DFT results

formula; symmetry; method; average distance from the V site to its first coordination shell [Å]
NiPtSi4V2; Pm; DFT-PBE; 2.577